Computed values

compound; symmetry; case; functional; remark; result
BiTeO4; P1; Sb substituting for Te (3-fold site), 1 in 8; PBEsol; doubtful; "M_tot per cell 0.333 μ_B; largest on-site spin moment 0.044 μ_B"
Cs3Li2Br5; No. 8; S on the Br site (S_{Br}) (3-fold site), on 1 of 15 sublattice sites; BEEF-vdW; -; "M_tot per cell 1.001 μ_B; largest on-site spin moment 0.488 μ_B"
CaZnSbH; No. 160; Sn on the Sb site (Sn_{Sb}), 12.5% Sn-doped; PBEsol; doubtful; "M_tot per cell 0.371 μ_B; largest on-site spin moment 0.061 μ_B"
Ba2Ta2O7; No. 63; neutral missing Ba atom (V_{Ba}) (12-fold site), supercell of 44 atoms; r²SCAN+rVV10; -; "M_tot per cell 2 μ_B; largest on-site spin moment 0.132 μ_B"
ZnCdSSe; Pmm2, No. 25; substitutional B impurity at the Zn site (site 2 of 3), 1/6 substitution; WC; doubtful: the k-mesh, or the interpolation on it, may be too coarse; "M_tot per cell 0.465 μ_B; largest on-site spin moment 0.138 μ_B"
zirconium oxide; No. 137; Lu on the Zr site (Lu_{Zr}), on 1 of 8 sublattice sites; r2SCAN; -; "M_tot per cell 0.969 μ_B; largest on-site spin moment 0.060 μ_B"
Ruddlesden-Popper barium orthostannate; -; C on the O site (C_{O}) (next to 1 Sn), on 1 of 20 sublattice sites; r2SCAN; -; "M_tot per cell 2 μ_B; largest on-site spin moment 1.216 μ_B"
chalcopyrite CuBSe2; -; Cr on the Cu site (Cr_{Cu}), on 1 of 8 sublattice sites; BEEF-vdW; -; "M_tot per cell 5.001 μ_B; largest on-site spin moment 3.915 μ_B"
Cr4SnSe8; No. 166; neutral missing Se atom (V_{Se}) (site 2 of 2), supercell of 26 atoms; r2SCAN; -; "M_tot per cell 22.3 μ_B; largest on-site spin moment 3.230 μ_B"
Ge5Si2; No. 8; neutral missing Ge atom (V_{Ge}) (site 7 of 10), supercell of 42 atoms; PBEsol; doubtful; "M_tot per cell 0.244 μ_B; largest on-site spin moment 0.049 μ_B"
B-niobia; No. 15; Sc on the Nb site (Sc_{Nb}), on 1 of 8 sublattice sites; PBEsol; -; "M_tot per cell 1.979 μ_B; largest on-site spin moment 0.644 μ_B"
Hf4ZrS5Se5; No. 156; I on the Se site (I_{Se}) (site 4 of 5), on 1 of 15 sublattice sites; PBEsol; doubtful; "M_tot per cell 0.000 μ_B; largest on-site spin moment 0.000 μ_B"
half-Heusler TiPtGe; -; Cr on the Ge site (Cr_{Ge}), on 1 of 8 sublattice sites; PBEsol; -; "M_tot per cell 2 μ_B; largest on-site spin moment 2.649 μ_B"
Zr3AgZn2; No. 123; vanadium on the Zr site (13-fold site), on 1 of 12 sublattice sites; r2SCAN; doubtful; M_tot per cell 0.622 μ_B
NaAlPb2O6; No. 146; neutral missing Pb atom (V_{Pb}) (site 1 of 2), supercell of 40 atoms; LDA; -; "M_tot per cell 4 μ_B; largest on-site spin moment 0.648 μ_B"
Ti2WCo; No. 123; neutral missing Ti atom (V_{Ti}), supercell of 32 atoms; r²SCAN+rVV10; doubtful; M_tot per cell 3.128 μ_B
CsLaCdTe3; No. 63; neutral missing La atom (V_{La}), supercell of 36 atoms; rSCAN; -; "M_tot per cell 1 μ_B; largest on-site spin moment 0.116 μ_B"
ilmenite-type calcium tin oxide; -; Ir on the Sn site (Ir_{Sn}), on 1 of 8 sublattice sites; r2SCAN; -; M_tot per cell 1 μ_B
scandium oxybromide; -; neutral missing Br atom (V_{Br}) in a sheet, supercell of 24 atoms; LDA; -; "M_tot per cell 1 μ_B; largest on-site spin moment 0.427 μ_B"
magnesium orthosilicate; No. 164; In on the Si site (In_{Si}), 25% In-doped; optB86b-vdW; -; "M_tot per cell 0.914 μ_B; largest on-site spin moment 0.207 μ_B"
anatase (titania); -; Lu on the Ti site (Lu_{Ti}), on 1 of 10 sublattice sites; DD-PBE0; doubtful: the k-mesh, or the interpolation on it, may be too coarse; "M_tot per cell 0.499 μ_B; largest on-site spin moment 0.045 μ_B"
Ba2GaNbO6; No. 123; neutral missing Nb atom (V_{Nb}), supercell of 40 atoms; r²SCAN+D3(BJ); -; "M_tot per cell 5 μ_B; largest on-site spin moment 0.522 μ_B"
In3GaSe4; Cm; Ge substituting for In (site 3 of 3), 1 in 12; r²SCAN+D3(BJ); doubtful; "M_tot per cell 0.111 μ_B; largest on-site spin moment 0.022 μ_B"
Cr4SbSe8; No. 166; S on the Se site (S_{Se}) (3-fold site), on 1 of 16 sublattice sites; HSE06; -; "M_tot per cell 22.49 μ_B; largest on-site spin moment 3.190 μ_B"